DFT results

Q: What does HSE06 hybrid DFT give for Ga<sub>3</sub>BP<sub>4</sub> (space group I-42m) (at 12 GPa)?
A: The theoretical smallest valence-to-conduction band gap at the same k-point is 1.722 eV.

Task: estimate the DFT (PBEsol) result for Al<sub>5</sub>P<sub>2</sub>As<sub>2</sub>Sb (space group C2).
Answer: K<sub>0</sub> 73 GPa

Q: What does r2SCAN meta-GGA give for MnFe2Ni (space group P4/mmm) (+0.8% biaxial strain in the (001) plane) (remark: doubtful)?
A: The volume per atom is 12.2 Å3/atom.

Q: What does HSE12s give for HfMo<sub>3</sub>S<sub>6</sub>Te<sub>2</sub> (space group P3m1)?
A: The mean density of states in a window of roughly ±0.4 eV centred on E<sub>F</sub> is 0.123 states/eV per atom.

Q: What does mBEEF give for V<sub>5</sub>Cr<sub>3</sub> (space group P4/mmm) (+2% uniaxial strain along [110])?
A: The mean density of states in a window of roughly ±0.2 eV centred on E<sub>F</sub> is 1.075 states/eV per atom, the energy relative to the unstrained structure is 0.697 meV per atom and the axial stress under uniaxial loading (tensile positive) is 0.836 GPa.

Q: What does OFR2 give for Nb<sub>5</sub>W<sub>4</sub> (space group I4/mmm) (-0.5% biaxial strain in the (001) plane)?
A: The volume per atom is 16.6 Å3/atom.

Task: estimate the TM result for PdIn<sub>2</sub> (space group I4/mcm).
Answer: volume per atom 20.0 Å3/atom

Task: estimate the r2SCAN meta-GGA result for Nb<sub>2</sub>CrFe<sub>3</sub> (space group P6<sub>3</sub>/mmc) (remark: doubtful).
Answer: theoretical E<sub>gap</sub> 0.00 eV

Q: What does DFT (PBEsol) give for VAg8 (space group I4/mmm) (spins alternating (110) planes)?
A: The mean density of states in a window of roughly ±0.4 eV centred on E<sub>F</sub> is 0.648 states/eV per atom, the maximum spin magnetic moment on a single atom is 2.519 μ_B and the energy relative to the ferromagnetically initialized configuration is 57.31 meV per V atom.

Q: What does rev-vdW-DF2 give for VSnS2Se2 (space group Pm) (+1.5% biaxial strain in the (100) plane)?
A: The mean density of states in a window of roughly ±0.2 eV centred on E<sub>F</sub> is 0.470 states/eV per atom, the spin polarization P close to the Fermi level is 31.11 %, the maximum spin magnetic moment on a single atom is 0.669 μ_B, the energy relative to the unstrained structure is 3.430 meV per atom and the mean in-plane stress σ<sub>∥</sub> (positive = tensile) is 1.682 GPa.

Q: What does r2SCAN+rVV10 give for Sn<sub>3</sub>Si<sub>3</sub>C<sub>4</sub>Ge<sub>2</sub> (space group P3m1) (at 2 GPa)?
A: The theoretical E<sub>gap</sub> is 0.00 eV.

Task: estimate the PBEsol+DMFT result for RhZn<sub>2</sub>Ga (space group P2<sub>1</sub>/m).
Answer: largest long-lived d-shell local moment in the paramagnetic state 0.059 μ_B, highest instantaneous on-site magnetic moment of the d electrons 1.092 μ_B and mass enhancement m*/m 1.058